{"compound": "InGeSbO6", "space_group": "P42nm", "method": "r²SCAN", "298 K rms displacement ⟨u_c²⟩^(1/2) of indium atoms [Å]": 0.050, "r.m.s. amplitude of thermal vibration of In transverse to the c-axis at T = 298 K [Å]": 0.064, "298 K rms displacement ⟨u_c²⟩^(1/2) of germanium atoms [Å]": 0.049, "r.m.s. amplitude of thermal vibration of Ge transverse to the c-axis at T = 298 K [Å]": 0.057, "298 K rms displacement ⟨u_c²⟩^(1/2) of antimony atoms [Å]": 0.045, "r.m.s. amplitude of thermal vibration of Sb transverse to the c-axis at T = 298 K [Å]": 0.052}
{"compound": "MgCoF4", "space_group": "I4_1md", "method": "r2SCAN+U", "298 K rms displacement ⟨u_c²⟩^(1/2) of magnesium atoms [Å]": 0.073, "r.m.s. amplitude of thermal vibration of Mg transverse to the c-axis at T = 298 K [Å]": 0.083, "298 K rms displacement ⟨u_c²⟩^(1/2) of cobalt atoms [Å]": 0.069, "r.m.s. amplitude of thermal vibration of Co transverse to the c-axis at T = 298 K [Å]": 0.081, "298 K rms displacement ⟨u_c²⟩^(1/2) of fluorine atoms [Å]": 0.086, "r.m.s. amplitude of thermal vibration of F transverse to the c-axis at T = 298 K [Å]": 0.105}
{"compound": "HfV2F8", "space_group": "C2/m", "method": "r2SCAN+U", "F rms displacement from equilibrium along a, ⟨u_a²⟩^(1/2), at 298 K [Å]": 0.123, "square root of the b-axis mean-square displacement of F at 298 K [Å]": 0.121, "298 K rms displacement ⟨u_c²⟩^(1/2) of fluorine atoms [Å]": 0.115}
{"compound": "BaHf4(PO4)6", "space_group": "R-3", "method": "r²SCAN", "298 K rms displacement ⟨u_c²⟩^(1/2) of oxygen atoms [Å]": 0.109, "r.m.s. amplitude of thermal vibration of O transverse to the c-axis at T = 298 K [Å]": 0.110}
{"compound": "Mg2GaSbN4", "space_group": "Pmn21", "method": "r²SCAN", "Sb rms displacement from equilibrium along a, ⟨u_a²⟩^(1/2), at 298 K [Å]": 0.057, "square root of the b-axis mean-square displacement of Sb at 298 K [Å]": 0.057, "298 K rms displacement ⟨u_c²⟩^(1/2) of antimony atoms [Å]": 0.059, "N rms displacement from equilibrium along a, ⟨u_a²⟩^(1/2), at 298 K [Å]": 0.070, "square root of the b-axis mean-square displacement of N at 298 K [Å]": 0.068, "298 K rms displacement ⟨u_c²⟩^(1/2) of nitrogen atoms [Å]": 0.071}
{"compound": "Pr2Br5", "space_group": "P21/m", "method": "r2SCAN+rVV10", "Pr rms displacement from equilibrium along a, ⟨u_a²⟩^(1/2), at 298 K [Å]": 0.119, "square root of the b-axis mean-square displacement of Pr at 298 K [Å]": 0.094, "298 K rms displacement ⟨u_c²⟩^(1/2) of praseodymium atoms [Å]": 0.108, "Br rms displacement from equilibrium along a, ⟨u_a²⟩^(1/2), at 298 K [Å]": 0.118, "square root of the b-axis mean-square displacement of Br at 298 K [Å]": 0.118, "298 K rms displacement ⟨u_c²⟩^(1/2) of bromine atoms [Å]": 0.118}
{"compound": "distorted perovskite SrHfS3", "method": "r²SCAN", "Sr rms displacement from equilibrium along a, ⟨u_a²⟩^(1/2), at 298 K [Å]": 0.100, "square root of the b-axis mean-square displacement of Sr at 298 K [Å]": 0.111, "298 K rms displacement ⟨u_c²⟩^(1/2) of strontium atoms [Å]": 0.116, "Hf rms displacement from equilibrium along a, ⟨u_a²⟩^(1/2), at 298 K [Å]": 0.081, "square root of the b-axis mean-square displacement of Hf at 298 K [Å]": 0.080, "298 K rms displacement ⟨u_c²⟩^(1/2) of hafnium atoms [Å]": 0.085}
{"compound": "Ba2ZnAs2", "space_group": "Cmc2_1", "method": "r2SCAN+rVV10", "As rms displacement from equilibrium along a, ⟨u_a²⟩^(1/2), at 298 K [Å]": 0.093, "square root of the b-axis mean-square displacement of As at 298 K [Å]": 0.117, "298 K rms displacement ⟨u_c²⟩^(1/2) of arsenic atoms [Å]": 0.112}
{"compound": "InGaAlSb3", "space_group": "Imm2", "method": "r2SCAN+rVV10", "In rms displacement from equilibrium along a, ⟨u_a²⟩^(1/2), at 298 K [Å]": 0.119, "square root of the b-axis mean-square displacement of In at 298 K [Å]": 0.119, "298 K rms displacement ⟨u_c²⟩^(1/2) of indium atoms [Å]": 0.117, "Ga rms displacement from equilibrium along a, ⟨u_a²⟩^(1/2), at 298 K [Å]": 0.112, "square root of the b-axis mean-square displacement of Ga at 298 K [Å]": 0.109, "298 K rms displacement ⟨u_c²⟩^(1/2) of gallium atoms [Å]": 0.115}
{"compound": "Ca2CoF6", "space_group": "P21/c", "method": "r2SCAN+U", "Ca rms displacement from equilibrium along a, ⟨u_a²⟩^(1/2), at 298 K [Å]": 0.096, "square root of the b-axis mean-square displacement of Ca at 298 K [Å]": 0.088, "298 K rms displacement ⟨u_c²⟩^(1/2) of calcium atoms [Å]": 0.109, "Co rms displacement from equilibrium along a, ⟨u_a²⟩^(1/2), at 298 K [Å]": 0.090, "square root of the b-axis mean-square displacement of Co at 298 K [Å]": 0.101, "298 K rms displacement ⟨u_c²⟩^(1/2) of cobalt atoms [Å]": 0.098}
{"compound": "BaSn2S5", "space_group": "Pccn", "method": "r2SCAN+rVV10", "Ba rms displacement from equilibrium along a, ⟨u_a²⟩^(1/2), at 298 K [Å]": 0.117, "square root of the b-axis mean-square displacement of Ba at 298 K [Å]": 0.115, "298 K rms displacement ⟨u_c²⟩^(1/2) of barium atoms [Å]": 0.116, "Sn rms displacement from equilibrium along a, ⟨u_a²⟩^(1/2), at 298 K [Å]": 0.089, "square root of the b-axis mean-square displacement of Sn at 298 K [Å]": 0.099, "298 K rms displacement ⟨u_c²⟩^(1/2) of tin atoms [Å]": 0.119}
{"compound": "AgCuGaF6", "space_group": "C2/c", "method": "r²SCAN", "Ag rms displacement from equilibrium along a, ⟨u_a²⟩^(1/2), at 298 K [Å]": 0.144, "square root of the b-axis mean-square displacement of Ag at 298 K [Å]": 0.136, "298 K rms displacement ⟨u_c²⟩^(1/2) of silver atoms [Å]": 0.116, "Cu rms displacement from equilibrium along a, ⟨u_a²⟩^(1/2), at 298 K [Å]": 0.110, "square root of the b-axis mean-square displacement of Cu at 298 K [Å]": 0.102, "298 K rms displacement ⟨u_c²⟩^(1/2) of copper atoms [Å]": 0.146}
{"compound": "alpha-MnTe2O5", "method": "r2SCAN+U", "298 K rms displacement ⟨u_c²⟩^(1/2) of manganese atoms [Å]": 0.078, "r.m.s. amplitude of thermal vibration of Mn transverse to the c-axis at T = 298 K [Å]": 0.168, "298 K rms displacement ⟨u_c²⟩^(1/2) of tellurium atoms [Å]": 0.087, "r.m.s. amplitude of thermal vibration of Te transverse to the c-axis at T = 298 K [Å]": 0.095, "298 K rms displacement ⟨u_c²⟩^(1/2) of oxygen atoms [Å]": 0.094, "r.m.s. amplitude of thermal vibration of O transverse to the c-axis at T = 298 K [Å]": 0.119}
{"compound": "RbSbF6", "space_group": "R-3", "method": "r²SCAN", "298 K rms displacement ⟨u_c²⟩^(1/2) of rubidium atoms [Å]": 0.168, "r.m.s. amplitude of thermal vibration of Rb transverse to the c-axis at T = 298 K [Å]": 0.156, "298 K rms displacement ⟨u_c²⟩^(1/2) of antimony atoms [Å]": 0.149, "r.m.s. amplitude of thermal vibration of Sb transverse to the c-axis at T = 298 K [Å]": 0.123, "298 K rms displacement ⟨u_c²⟩^(1/2) of fluorine atoms [Å]": 0.201, "r.m.s. amplitude of thermal vibration of F transverse to the c-axis at T = 298 K [Å]": 0.170}
{"compound": "Ca2GaNbO6", "space_group": "P2_1/c", "method": "r²SCAN", "Nb rms displacement from equilibrium along a, ⟨u_a²⟩^(1/2), at 298 K [Å]": 0.056, "square root of the b-axis mean-square displacement of Nb at 298 K [Å]": 0.055, "298 K rms displacement ⟨u_c²⟩^(1/2) of niobium atoms [Å]": 0.055, "O rms displacement from equilibrium along a, ⟨u_a²⟩^(1/2), at 298 K [Å]": 0.077, "square root of the b-axis mean-square displacement of O at 298 K [Å]": 0.078, "298 K rms displacement ⟨u_c²⟩^(1/2) of oxygen atoms [Å]": 0.078}
{"compound": "Ba3Ir2O9", "space_group": "R-3c", "method": "r²SCAN", "298 K rms displacement ⟨u_c²⟩^(1/2) of barium atoms [Å]": 0.112, "r.m.s. amplitude of thermal vibration of Ba transverse to the c-axis at T = 298 K [Å]": 0.089, "298 K rms displacement ⟨u_c²⟩^(1/2) of iridium atoms [Å]": 0.087, "r.m.s. amplitude of thermal vibration of Ir transverse to the c-axis at T = 298 K [Å]": 0.069, "298 K rms displacement ⟨u_c²⟩^(1/2) of oxygen atoms [Å]": 0.107, "r.m.s. amplitude of thermal vibration of O transverse to the c-axis at T = 298 K [Å]": 0.096}
{"compound": "Sr6YCr(BO3)6", "space_group": "R-3", "method": "r2SCAN+U", "298 K rms displacement ⟨u_c²⟩^(1/2) of strontium atoms [Å]": 0.082, "r.m.s. amplitude of thermal vibration of Sr transverse to the c-axis at T = 298 K [Å]": 0.084, "298 K rms displacement ⟨u_c²⟩^(1/2) of yttrium atoms [Å]": 0.068, "r.m.s. amplitude of thermal vibration of Y transverse to the c-axis at T = 298 K [Å]": 0.075, "298 K rms displacement ⟨u_c²⟩^(1/2) of chromium atoms [Å]": 0.059, "r.m.s. amplitude of thermal vibration of Cr transverse to the c-axis at T = 298 K [Å]": 0.067}
{"compound": "Ba5V3O12F apatite", "method": "r²SCAN", "298 K rms displacement ⟨u_c²⟩^(1/2) of barium atoms [Å]": 0.091, "r.m.s. amplitude of thermal vibration of Ba transverse to the c-axis at T = 298 K [Å]": 0.101, "298 K rms displacement ⟨u_c²⟩^(1/2) of vanadium atoms [Å]": 0.083, "r.m.s. amplitude of thermal vibration of V transverse to the c-axis at T = 298 K [Å]": 0.083, "298 K rms displacement ⟨u_c²⟩^(1/2) of oxygen atoms [Å]": 0.115, "r.m.s. amplitude of thermal vibration of O transverse to the c-axis at T = 298 K [Å]": 0.124}
{"compound": "AgCu2SbSe4", "space_group": "I-42m", "method": "r²SCAN", "298 K rms displacement ⟨u_c²⟩^(1/2) of selenium atoms [Å]": 0.131, "r.m.s. amplitude of thermal vibration of Se transverse to the c-axis at T = 298 K [Å]": 0.122}
{"compound": "MgTiNi2Bi2", "space_group": "I-42d", "method": "r²SCAN", "298 K rms displacement ⟨u_c²⟩^(1/2) of magnesium atoms [Å]": 0.092, "r.m.s. amplitude of thermal vibration of Mg transverse to the c-axis at T = 298 K [Å]": 0.095, "298 K rms displacement ⟨u_c²⟩^(1/2) of titanium atoms [Å]": 0.077, "r.m.s. amplitude of thermal vibration of Ti transverse to the c-axis at T = 298 K [Å]": 0.075, "298 K rms displacement ⟨u_c²⟩^(1/2) of nickel atoms [Å]": 0.079, "r.m.s. amplitude of thermal vibration of Ni transverse to the c-axis at T = 298 K [Å]": 0.078}
{"compound": "Cs2Al2O(AsO4)2", "space_group": "P-1", "method": "r²SCAN", "As rms displacement from equilibrium along a, ⟨u_a²⟩^(1/2), at 298 K [Å]": 0.091, "square root of the b-axis mean-square displacement of As at 298 K [Å]": 0.105, "298 K rms displacement ⟨u_c²⟩^(1/2) of arsenic atoms [Å]": 0.103, "O rms displacement from equilibrium along a, ⟨u_a²⟩^(1/2), at 298 K [Å]": 0.132, "square root of the b-axis mean-square displacement of O at 298 K [Å]": 0.142, "298 K rms displacement ⟨u_c²⟩^(1/2) of oxygen atoms [Å]": 0.138}
{"compound": "CuScS2", "space_group": "C2/m", "method": "r²SCAN", "Cu rms displacement from equilibrium along a, ⟨u_a²⟩^(1/2), at 298 K [Å]": 0.098, "square root of the b-axis mean-square displacement of Cu at 298 K [Å]": 0.106, "298 K rms displacement ⟨u_c²⟩^(1/2) of copper atoms [Å]": 0.124, "Sc rms displacement from equilibrium along a, ⟨u_a²⟩^(1/2), at 298 K [Å]": 0.089, "square root of the b-axis mean-square displacement of Sc at 298 K [Å]": 0.081, "298 K rms displacement ⟨u_c²⟩^(1/2) of scandium atoms [Å]": 0.083}
{"compound": "Ba4AgAuO6", "space_group": "Cmcm", "method": "r²SCAN", "Ag rms displacement from equilibrium along a, ⟨u_a²⟩^(1/2), at 298 K [Å]": 0.077, "square root of the b-axis mean-square displacement of Ag at 298 K [Å]": 0.091, "298 K rms displacement ⟨u_c²⟩^(1/2) of silver atoms [Å]": 0.099, "Ba rms displacement from equilibrium along a, ⟨u_a²⟩^(1/2), at 298 K [Å]": 0.078, "square root of the b-axis mean-square displacement of Ba at 298 K [Å]": 0.096, "298 K rms displacement ⟨u_c²⟩^(1/2) of barium atoms [Å]": 0.097}
{"compound": "Ca2TiMoO6", "space_group": "P-1", "method": "r2SCAN+U", "Mo rms displacement from equilibrium along a, ⟨u_a²⟩^(1/2), at 298 K [Å]": 0.053, "square root of the b-axis mean-square displacement of Mo at 298 K [Å]": 0.052, "298 K rms displacement ⟨u_c²⟩^(1/2) of molybdenum atoms [Å]": 0.050, "O rms displacement from equilibrium along a, ⟨u_a²⟩^(1/2), at 298 K [Å]": 0.077, "square root of the b-axis mean-square displacement of O at 298 K [Å]": 0.079, "298 K rms displacement ⟨u_c²⟩^(1/2) of oxygen atoms [Å]": 0.080}